O vacancy near the interface of orthorhombic Hf0.5Zr0.5O2(100) on amorphous SiO2, site with 1 Hf and 1 Si neighbors in amorphous SiO2, 0.6 Å away from interface 1 / HSE06 (remark: one site in one model; a metastable level; this method missed its lab check) / transition level above valence band of orthorhombic Hf0.5Zr0.5O2 (+1/0) 2.77 eV / transition level below conduction band of orthorhombic Hf0.5Zr0.5O2 (+1/0) 2.79 eV / transition level above valence band of amorphous SiO2 (+1/0) 3.33 eV / transition level below conduction band of amorphous SiO2 (+1/0) 4.15 eV